DFT results

TASK run on O vacancy with added H and F near the interface of orthorhombic Hf0.5Zr0.5O2(100) on amorphous SiO2, 0.7 Å deep in the o-phase Hf0.5Zr0.5O2, relative to interface 1 (remark: one site in one model; shallow levels aren't counted; its depth differs with its charge) finished: favoured charge state with the Fermi level at the valence band edge of orthorhombic Hf0.5Zr0.5O2 = 2 e, favoured charge state with the Fermi level at the conduction band edge of orthorhombic Hf0.5Zr0.5O2 = -2 e
r2SCAN meta-GGA run on monoclinic Ga2O3, N–vacancy complex (N_{O}–V_{Ga}), Ga site with 4 O neighbours at a mean 1.84 Å and O site with 3 Ga neighbours at a mean 1.87 Å, magnetic moment 0 μ_B at q = -2 and 1 μ_B at q = -3 (remark: one charge is never the lowest (negative U); the pair isn't bound at some charges) finished: configuration-coordinate difference ΔQ between the q = -2 and q = -3 equilibrium geometries = 5.06 amu^½ Å, maximum ionic displacement between the -2 and -3 charge states = 0.63 angstrom
r2SCAN+rVV10 run on low-cristobalite SiO2(101) (single-silanol coverage: 4.9 nm⁻²), gain peak (mostly the antisymmetric deformation of CH3 bonded to N) in the infrared difference spectrum (after less before, reacting groups only, field normal to the surface, 20 cm-1 line width) of the step Hf-O-H* + SiH(NMe2)3 → Hf-O-SiH(NMe2)2* + HNMe2 (earlier: HfCl4 binds at O-H and loses Cl as HCl, then H2O replaces the grafted group's Cl with OH, releasing HCl (three times)), computational cell 1.6 nm² in area (remark: not checked against measurements; the product may have lower forms) finished: ΔIIR gained per cell (equal-height single line) = 11 km/mol
rev-vdW-DF2 run on reaction MoCp2Cl2(g) + 6 HCHO(g) → Mo(s) + 5 C2H2(g) + 6 CO(g) + 5 H2(g) + 2 HCl(g) (remark: this method missed its lab check, putting depositions too far uphill) finished: reaction energy from total electronic energies = 14.21 eV, reaction Gibbs energy at 200 °C with all gaseous species at partial pressures of 1 bar = 4.99 eV, reaction Gibbs energy at 300 °C with all gaseous species at partial pressures of 1 bar = 3.39 eV, reaction Gibbs energy at 400 °C with all gaseous species at partial pressures of 1 bar = 1.77 eV
r2SCAN+rVV10 run on bare Rh(111) slab, C atom (in C4CrO4; bonded to O and Cr, and to 2 Rh of the surface) of reacted Cr(CO)6 (split into C4CrO4 (on Rh) and 2 × CO (on Rh)), at a coverage of 1.01/nm² (remark: other products may be lower) finished: internuclear distance of the carbon-oxygen bond = 1.21 angstrom, internuclear distance of the carbon-chromium bond = 1.92 angstrom, shortest C–Rh bond length to the surface = 2.08 angstrom, max. C-Rh bond length (adsorbate-substrate) = 2.54 angstrom, Δz above the uppermost heavy atom of the adsorbate-free surface = 1.8 angstrom
r2SCAN + Kubo-Greenwood on PBEsol geometries run on RuAl intermetallic in Pm-3m, no. 221, random vacancies on the Al sublattice, orientational average without atomic motion, starting from ferromagnetic order, defects on 24% of aluminum positions or 11.8 out of 100 sites in the crystal (remark: this functional tends to overestimate metals' moments; relaxed without spin) finished: spin-up residual resistivity (spin parallel to the initial moments) = 160 micro-ohm cm, ρ0↓ (↓ = spin antiparallel to the starting moments) = 170 micro-ohm cm
r2SCAN meta-GGA run on amorphous 4:1:1 indium-gallium-zinc oxide, In atom (bonded to 5 O; 3.56 Å from the defect) at an O vacancy (charge +2; the missing O was bonded to 4 In; nearest metals In at 2.2 Å, In at 2.4 Å, In at 2.5 Å, In at 2.7 Å and In at 3.6 Å) (remark: such values missed their lab check, which had only other elements; a learned potential made the glass) finished: ¹¹⁵In nuclear quadrupole coupling constant (C_Q) = 145 MHz, asymmetry parameter of the nuclear quadrupole interaction = 0.33
ωB97M-V/SMD//B3LYP-D4 run on second transition state in the aqueous cleavage of the Si-N bond of Si(OSiH3)(NH2)2-NHSiH3 (a cluster model of silicon oxynitride) by two HF, 3 further explicit waters, etchant at 1 mol/L, its parts already together, associative path; at this point: 2 H transfers finished: Si(central)–N(leaving) Wiberg index = 0.79, IAO atomic charge at the Si centre = 1.82 e, IAO charge q(N) of the leaving atom = -1.18 e
HSE06 hybrid DFT run on wurtzite GaN in P63mc, B on Ga's site next to Mn on Ga's site, charge -1, spin 5/2, about C1 symmetry, nucleus: Ga with 4 N at 1.90 to 1.96 Å, 3.24 Å from the atom with the most spin (remark: the isotropic part lacks core polarization) finished: ⁶⁹Ga isotropic hyperfine coupling = 9.15 MHz, dipolar hyperfine coupling T(⁶⁹Ga) (A∥ = A_iso + 2T) = 0.58 MHz
optB86b-vdW on r2SCAN geometries run on MoN (molybdenum nitride) in Pnma, no. 62, Bi on the Mo site (remark: not checked against measurements; the perfect host can distort, which makes this less sure) finished: Bi impurity formation energy, referenced to bulk Bi and bulk Mo = 5.90 eV
RPBE on rescaled r2SCAN geometries run on excess nitrogen atom in a-Ru80P20, 1 cell, minimum-energy site, neighbor distances d(Ru) = 1.94, 1.97, 2.00, 2.02 Å, excl. ZPE (remark: not checked against measurements; a learned potential made the glass) finished: dissolution energy per atom from gaseous N2 at the most stable site = 0.77 eV
HSE06//r2SCAN+rVV10 run on hydroxylated monoclinic HfO2(001), with 7.6 bridging OH per nm², after replacing 3.8 OH per nm² by Br, reaction OH(surface) + HBr(g) → Br(surface) + H2O(g), 1.05 nm² cell (remark: not checked against measurements) finished: mean ΔE_rxn from 1.9 nm⁻² up to this coverage = 0.11 eV
r2SCAN+rVV10 run on Eu-substituted m-phase ZrO2 (P21/c) with a Eu cation fraction of 12.5% and a compensating O-vacancy fraction of 3.12%, fully relaxed Zr28Eu4O62 supercell, one special quasi-random structure finished: mean static dielectric constant at fixed strain = 19.7, smallest principal static relative permittivity, strain-clamped = 16.8, intermediate principal static dielectric constant at constant strain = 20.4, highest principal component of the static clamped-strain permittivity = 21.9
r2SCAN-D4//ωB97X-D3(BJ) run on the gas-phase oxidative addition NbHCp2 + NH3 → NbH2(NH2)Cp2 (remark: the same calculation in ωB97M-V missed its lab check on activation energies) finished: 298 K activation enthalpy for the triplet channel measured from the separated-reactant asymptote = 170.9 kJ/mol
r2SCAN+rVV10//rev-vdW-DF2 run on the reaction Ir(CH2CH)(C2H4)* → Ir(C2H4)* + CH2CH* on Ir(100) (remark: the same calculation in rev-vdW-DF2 missed its lab check) finished: forward activation barrier from the adsorbed reactant = 0.22 eV
transition-state theory with Eckart tunneling on PW6B95-D3(BJ)//ωB97X-D3(BJ) run on ligand redistribution Al(CH3)2Cl(g) + SiF4(g) → Al(CH3)ClF(g) + SiF3CH3(g) (remark: not checked against measurements) finished: log₁₀ of the rate coefficient in cm³ molecule⁻¹ s⁻¹ at 100 °C in the high-pressure limit = -20.5, log₁₀ of the rate coefficient in cm³ molecule⁻¹ s⁻¹ at 200 °C in the high-pressure limit = -19.3, log₁₀ of the rate coefficient in cm³ molecule⁻¹ s⁻¹ at 300 °C in the high-pressure limit = -18.5, log₁₀ of the rate coefficient in cm³ molecule⁻¹ s⁻¹ at 400 °C in the high-pressure limit = -17.9
r2SCAN + harmonic transition-state theory run on regular Ga-O bond near the interface of amorphous SiO2 on β-Ga2O3(-201), 0.0 Å into the β-Ga2O3 from interface 1, total charge 0, reaction: Ga-O + HF → Ga-F + H-O (remark: one path at one site in one model; a route with other bond changes is lower; may include a change elsewhere in the stack; only H's modes are counted, with one too many at the saddle; no tunnelling; not checked against measurements) finished: deuterium kinetic isotope effect (kH/kD) on the forward rate constant at 125 °C = 1.8, deuterium kinetic isotope effect (kH/kD) on the forward rate constant at 400 °C = 1.4, reverse H/D kinetic isotope effect at 125 °C = 2.2, reverse H/D kinetic isotope effect at 400 °C = 1.6
r2SCAN+rVV10//rev-vdW-DF2 run on the reaction SiH(CH3)3(g) → SiC(s) + H2(g) + 2 CH4(g) (remark: not checked against measurements) finished: reaction energy from total electronic energies = -0.39 eV, reaction Gibbs energy at 200 °C with all gaseous species at partial pressures of 1 bar = -1.49 eV, reaction Gibbs energy at 300 °C with all gaseous species at partial pressures of 1 bar = -1.69 eV, reaction Gibbs energy at 400 °C with all gaseous species at partial pressures of 1 bar = -1.88 eV
DD-r2SCAN run on monoclinic ZrO2, Pd on the Zr site, total magnetization (μB): 0 for q = -2, 1 for q = -3 (remark: such values missed their lab check) finished: relaxation energy in charge state -2, from the equilibrium geometry of charge state -3 = 1.36 eV, Huang–Rhys factor for lattice relaxation after the charge-state change -3 → -2, evaluated in charge state -2 = 25, effective phonon energy ħΩ in charge state -2, along the -2/-3 configuration coordinate = 50 meV, relaxation energy in charge state -3, from the equilibrium geometry of charge state -2 = 1.30 eV, Huang–Rhys factor for lattice relaxation after the charge-state change -2 → -3, evaluated in charge state -3 = 27, effective phonon energy ħΩ in charge state -3, along the -2/-3 configuration coordinate = 44 meV
DFT (PBEsol) run on P at the coincidence interface of Cu(111) with Ti-terminated TiN(111), one solute atom per 0.66 nm², matched at 4:3 surface cells, rotated by 30°, TiN strained by -2.4% and -2.4% (remark: the same calculation in r2SCAN missed its lab check; an idealized interface, with no sites tried inside the TiN; the conductor would break within itself first) finished: free-surface minus interface segregation energy per solute atom (Rice-Wang, negative = embrittling), with the solute on the TiN fracture surface = -1.05 eV
LAK on r2SCAN geometries run on amorphous gallium zinc oxide with an atomic Ga:Zn ratio of 1:2, O atom (bonded to 1 Ga and 3 Zn; 3.84 Å from the defect) at interstitial H (charge -1; as a hydroxyl; nearest metals Zn at 2.4 Å, Zn at 2.5 Å, Ga at 2.6 Å, Zn at 2.7 Å and Ga at 3.2 Å) (remark: such values missed their lab check; a learned potential made the glass; the structure isn't a minimum in HSE06; metals trap two of the electrons, and in HSE06 such forms are almost never as stable as charge +1; includes a lasting rearrangement of the glass) finished: electric quadrupole coupling constant C_Q of the O-17 nucleus = -2.10 MHz
DFT (PBEsol) run on otherwise H-covered Si(110), band of the Si-H stretch of SiH bonded to three Si (one mode per cell) beside the reacting site before the step SnH4(g) → SnH3* + H* (at two bonded surface atoms (bare Si and bare Si)), 1.3 nm² cell finished: ω_harm = 2079 cm^-1
PBEsol on HSE06 geometries run on rock salt MgO, S on the O site, charge +1, spin 1/2, about D2h symmetry, nucleus: Mg with 6 O at 2.07 to 2.18 Å, 4.73 Å from the atom with the most spin, mean of 4 alike finished: ²⁵Mg quadrupolar coupling constant CQ = 1.81 MHz, Voronoi atomic spin population ρ = 0.001 electrons
HSE06 hybrid DFT run on rutile TiO2 in P4_2/mnm, no. 136, Mo on the Ti site, charge 0, spin 1, about C2h symmetry, nucleus: O with 3 Ti at 1.94 to 1.97 Å, 5.44 Å from the atom with the most spin, mean of 2 alike finished: oxygen-17 hyperfine interaction tensor eigenvalue closest to zero = -0.92 MHz, ¹⁷O HFC principal value Aii (second largest in magnitude) = -1.01 MHz, oxygen-17 hyperfine interaction tensor eigenvalue farthest from zero = -1.04 MHz, core contribution to the ¹⁷O Fermi contact term = -0.10 MHz